First-principles data

[HISS] H-decorated V_O near the interface between the (001) face of monoclinic HfO2 and amorphous SiO2, within non-crystalline SiO2, 0.6 Å from interface no. 1 (remark: one site in one model; a metastable level in HSE06; its rebonding leaves an atom further out short of a bond; the same calculation in HSE06 missed its lab check): transition level above valence band of monoclinic HfO2 (0/-1) = 5.25 eV